| Formula | Symmetry | Theory | Result |
|---|---|---|---|
| SnSi$_3$ | R3m, #160 | DFT (PBEsol) | volume 23.3 Å³ per atom |
| AlBP$_2$ | P3m1, #156 | DFT (PBEsol) | bulk modulus 108 GPa |